dielectric-dependent range-separated hybrid r2SCAN gives isolated In adatom on an unsupported 1T-ZrS2 monolayer (remark: a shallow level, mostly set by the cell's size; depends on the cell's size; such values missed their lab check) a transition level above valence band (+1/0) of 2.19 eV, a transition level below conduction band (+1/0) of 0.67 eV and a transition level relative to the vacuum level (+1/0) of -5.32 eV. DFT (r2SCAN) predicts that an extra V atom in amorphous Ta4N (relaxed from the largest voids, mean over sites) (remark: this method missed its lab check; a learned potential made the glass; some hops end in hardly any well; single hops understate the barrier to diffusion) has a barrier of the easiest single hop of 1.97 eV and a solution energy at the easiest hop's saddle (against bulk V) of 1.91 eV. PBEsol on r2SCAN geometries predicts that interstitial cadmium (Cd(i)) diffusion in molybdenum mononitride (Pnma, no. 62) (lattice constants b < c < a) (remark: not checked against measurements; the perfect host can distort, which makes this less sure) has a migration barrier (along [010]) of 2.59 eV, a migration barrier (within the (001) plane) of 2.94 eV, a migration barrier (in all three dimensions) of 2.94 eV, a solution energy at the highest saddle (against bulk Cd) of 13.84 eV, an energy of the true interstitial above the lowest form, where it takes a host atom's site of 1.85 eV and a migration barrier as a true interstitial, never resting on a host atom's site of 1.25 eV. r2SCAN+rVV10 predicts that the band of the antisymmetric Mo-O stretch of O bonded to Hf and Mo (the higher in wavenumber of 2 such; 2 modes per cell) at the reacting site after the step O-H* + O-MoO2Cl* → (O)2MoO2* + HCl (earlier: MoO2Cl2 binds at O-H and loses Cl as HCl) on hydroxylated (-111)-oriented monoclinic HfO2 surface with 2.3 × 10¹⁴ terminal and 2.3 × 10¹⁴ bridging OH per cm² (simulation cell of 1.3 nm²) (remark: other bonds also changed, which the equation doesn't show; the product may have lower forms) has a mean length of the stretching bonds of 1.828 Å, a Cartesian force constant between the bond's two atoms (along the bond) of 24.7 eV/Å² and a share of the named motion in the band of 61 %. r2SCAN+rVV10 gives the band of the O-H stretch of weakly hydrogen-bonded OH bonded to Ga (one mode per cell) at the reacting site before the step O-SiH2(NHtBu)* + H2O → O-SiH2(OH)* + tBuNH2 (earlier: SiH2(NHtBu)2 binds at O-H and loses NHtBu as tBuNH2) on amorphous InGaZnO4 with 6.9 OH/nm² (simulation cell of 1.2 nm²) (remark: not checked against measurements; one small patch, and a learned potential made the glass) an infrared intensity (per cell, field normal to the surface) of 18 km/mol. optB88-vdW//rev-vdW-DF2 gives NH2 adsorbed on C2H5-precovered Ru(0001) with 5.9 C2H5 per nm² (A = 1.02 nm²) (remark: the same calculation in rev-vdW-DF2 missed its lab check on clean surfaces) a formation energy (against NH3(g) and H2(g)) of -0.15 eV and a change in adsorption energy from the clean surface (positive if weaker) of 0.59 eV. LAK on r2SCAN geometries predicts that an O atom (bonded to 4 Zn; 3.47 Å from the defect) at an O vacancy holding one H (charge -1; as H on metal; the missing O was bonded to 1 Ga and 3 Zn; nearest metals Zn at 1.7 Å, Ga at 2.1 Å, Zn at 2.5 Å, Zn at 2.8 Å and In at 2.8 Å) in amorphous In-Ga-Zn oxide (In:Ga:Zn = 2:1:2) (remark: such values missed their lab check; a learned potential made the glass; it may ionize in a larger cell; metals trap two of the electrons, and in HSE06 such forms are almost never as stable as charge +1) has a quadrupole coupling C_Q of ¹⁷O of 2.14 MHz. DFT (r2SCAN) predicts that scandium nitride (Fm-3m, no. 225) (under (111)[11-2] shear, all other stress components relaxed) has a stiffness of the softest long-wavelength acoustic wave (at 7% shear strain) of 116.2 GPa. harmonic transition-state theory on optB88-vdW//rev-vdW-DF2 predicts that the reaction IrCp(CO)2* → Ir(cyclo[CCHCHCHCH])(CO)2* + H* on Ir(111) precovered with 1.2 (Cp) per nm² (A = 1.61 nm²) (remark: the same calculation in rev-vdW-DF2 missed its lab check on clean surfaces' barriers; may be too fast, as any rise to the separated fragments isn't counted) has a log10 of the reaction probability per collision from the gas (300 °C, if the layer doesn't block it) of 0.0. r2SCAN on r2SCAN+rVV10 geometries predicts that HfS2 (P-3m1) with 11.1% Ta substitution for Hf (1.7×10²¹ cm⁻³) (bulk layered material, ordered neutral dopants, lattice constants fixed at pristine r2SCAN+rVV10 values, SOC neglected) (remark: the same calculation in HSE06 missed its lab check; the mass is rough, as the band is strongly mixed) has an optical effective mass of the electrons of 0.757 m_e and a unscreened plasma energy of 1.74 eV. harmonic transition-state theory on r2SCAN+rVV10//rev-vdW-DF2 gives the reaction MoO2(acac)2* → MoO2(acac)* + acac* on Mo(110) precovered with 1.7 acac per nm² (1.75 nm² cell, acac: acetylacetonate) (remark: the same calculation in rev-vdW-DF2 missed its lab check on clean surfaces' barriers; the layer rearranges into a higher form than its reference, and a lower one may exist; the search may have missed a lower arrangement of the layer; may be too fast, as any rise to the separated fragments isn't counted) a log10 of the forward rate constant in s⁻¹ (200 °C) of 0.0, a log10 of the forward rate constant in s⁻¹ (300 °C) of 2.3, a log10 of the forward rate constant in s⁻¹ (400 °C) of 3.9 and a log10 of the reaction probability per collision from the gas (300 °C, if the layer doesn't block it) of 0.0. r2SCAN-D4//PBE0-D3(BJ) predicts that the gas-phase reaction SiF4(thf) → SiF4 + THF (thf: tetrahydrofuran) (remark: not checked against measurements) has a bond dissociation enthalpy at 298 K of 27.7 kJ/mol. hybrid DFT (HSE06) gives a missing aluminum atom near the interface of Al0.25Ga0.75N coherently grown on GaN(0001) (6.1 Å into Al0.25Ga0.75N from interface 2, the N-polarity (000-1) surface of GaN adjoining Al0.25Ga0.75N, 4 N first neighbours) (remark: one site in one model; a broken-symmetry spin state) a net spin moment (charge state +1) of 0.00 μB, a shortest distance across the vacancy, N-N (charge state +1) of 3.54 Å and a largest Hirshfeld spin of one atom, on N (charge state +1) of 0.76 μB. harmonic transition-state theory on optB88-vdW//rev-vdW-DF2 predicts that CH2NH* → CH2* + NH* on the Al/Cu-terminated θ-CuAl2(101) surface (remark: the same calculation in rev-vdW-DF2 missed its lab check on barriers) has a log10 of the forward rate constant in s⁻¹ (200 °C) of -0.2, a log10 of the forward rate constant in s⁻¹ (300 °C) of 2.3, a log10 of the forward rate constant in s⁻¹ (400 °C) of 3.9, a log10 of the backward rate constant in s⁻¹ (300 °C, per site at unit coverages) of -2.1 and a log10 of the reaction probability per collision from the gas (300 °C) of -1.2. harmonic transition-state theory on rev-vdW-DF2 predicts that the reaction MoF6* → MoF5* + F* on Si-terminated tetragonal MoSi2(112) precovered with 4.8 I per nm² (1.24 nm² cell) (remark: this method missed its lab check on clean surfaces' barriers; the surface itself rearranges; the layer rearranges into a higher form than its reference, and a lower one may exist; any barrier to entering the layer is left out; may be too fast, as any rise to the separated fragments isn't counted) has a log10 of the reaction probability per collision from the gas (300 °C, if the layer doesn't block it) of 0.0. HSE06 on r2SCAN geometries predicts that an In atom (neighbours O at 2.11, 2.12 and 2.18 Å; nearest metal Zn at 2.85 Å; 1.72 Å from the defect) with the most spin in its sphere at an O vacancy with one H 2.7 Å away (charge 0; as H on metal; the missing O was bonded to 1 In and 2 Zn; the metals nearest to the vacant site are In at 1.7 Å, Zn at 2.2 Å, Zn at 2.5 Å, Zn at 2.6 Å and Zn at 3.1 Å) in a-In-Zn-O (cation ratio In:Zn = 1:5) (remark: not checked against measurements; a learned potential made the glass; this method's Ga and In couplings were 30 to 70% too small in two measured radicals; the isotropic part lacks core polarization; this form is never the stable one in HSE06) has an isotropic ¹¹⁵In hyperfine coupling of 4652 MHz, a principal ¹¹⁵In hyperfine value (smallest in size) of 4540 MHz, a principal ¹¹⁵In hyperfine value (middle in size) of 4543 MHz and a principal ¹¹⁵In hyperfine value (largest in size) of 4872 MHz. HSE06 on r2SCAN geometries gives an O atom (bonded to 3 In and 1 Ga; 2.88 Å from the defect) at an O vacancy holding two H (charge 0; as two H on metals; the missing O was bonded to 3 In and 1 Zn; nearest metals In at 2.0 Å, In at 2.1 Å, Zn at 2.5 Å, In at 2.6 Å and Zn at 3.2 Å) in amorphous mixed oxide of indium, gallium and zinc in the atomic proportions 2:1:3 (remark: such values missed their lab check; a learned potential made the glass) a quadrupole coupling C_Q of ¹⁷O of 3.63 MHz. RPBE on r2SCAN geometries predicts that an iron-on-niobium substitution in niobium disilicide (P6222, no. 180) (rich limits from the elemental reference phases or the onset of spontaneous vacancy formation, neglecting secondary compound phases) (remark: not checked against measurements) has a solution energy (Nb-rich, Fe from bulk Fe) of 1.87 eV and a solution energy (Si-rich, Fe from bulk Fe) of 0.29 eV. rev-vdW-DF2 predicts that the activated complex for phosphorus diffusion into the silicon-terminated (011) face of PtSi (b < a < c setting, 1.3 P/nm², between the most stable site within 2.37 Å of the surface and that 2.37–4.73 Å deep) (remark: the saddle leads to a state with a displaced host atom) has a vibrational frequency of P in the fixed host (lower of two modes across the path) of 401 cm⁻¹ and a vibrational frequency of P in the fixed host (higher of two modes across the path) of 453 cm⁻¹. transition-state theory on r2SCAN+rVV10 predicts that the etch step (*N)(*O)2Si(OH) + H2O(g) + H2O(g) → (*N)(*O)Si(OH)2 + *OH + H2O(g) (H2O breaking the Si-O back bond, with a second H2O as the proton's relay) on amorphous Si2N2O with 1.7 NH2, 3.4 OH and 3.4 NH per nm² (at the Si that starts bonded to O at 1.62, O at 1.63, O at 1.63 and N at 1.71 Å, whose 1.63 Å bond breaks, 1.18 nm² cell) (remark: this method missed its lab check on barriers; its edge-sharing tetrahedra may be unusually reactive; one patch of a glass that a learned potential made; one site of one small amorphous model; the products lie above the transition state; the surface is metastable, as it has a lower form) has a log10 of the rate constant of crossing the barrier in s⁻¹ (from the adsorbed state, 25 °C) of -7.5, a log10 of the rate constant of crossing the barrier in s⁻¹ (from the adsorbed state, 250 °C) of 0.4 and a log10 of the rate constant of crossing the barrier in s⁻¹ (from the adsorbed state, 600 °C) of 4.6. hybrid DFT (HSE06) gives threefold-coordinated Ge (three Ge neighbours) with added OH, close to the interface of GeO2 on Ge(001) (depth in Ge = 1.4 Å, relative to interface 2) (remark: one site in one model; shallow levels aren't counted; a lower structure may be missing; the passivant also bonds to other atoms; its depth differs with its charge) a stable charge across the gap of Ge of 0.00 e. LAK on r2SCAN geometries predicts that an O atom (bonded to 2 In and 2 Zn; 3.16 Å from the defect) at interstitial H (charge -1; as H on metal; nearest metals Zn at 1.6 Å, In at 1.8 Å, Zn at 2.3 Å, Zn at 3.3 Å and In at 3.4 Å) in a-In-Zn-O (cation ratio In:Zn = 1:2) (remark: such values missed their lab check; a learned potential made the glass; usually not the lowest form at this charge) has a quadrupole coupling C_Q of ¹⁷O of -1.07 MHz. PBE0-D3(BJ)//ωB97X-D3(BJ) predicts that the gas-phase dissociative ionization e⁻ + YCl3(thf) → YCl2(thf) + Cl⁺ + 2 e⁻ (thf: tetrahydrofuran) (remark: not checked against measurements) has a thermochemical threshold energy at 0 K of 18.57 eV. optB86b-vdW on r2SCAN geometries gives vacancy-assisted cadmium migration in zirconium carbide (Fm-3m, no. 225) (substitutional on the C site, paired with V_C) (remark: not checked against measurements; activation energies built on it missed their lab check) a migration barrier (in all three dimensions) of 3.36 eV and a top of the highest hop in which the guest moves (above the lowest guest-vacancy pair) of 2.21 eV.